{"formula": "ordered Hf₀.₅Ti₁.₅P", "sg": "I4mm", "case": "(100) face, 5.4 Å thick layer", "xc": "SevenNet-0 (machine-learned potential)", "specific surface energy [J/m²]": 1.75}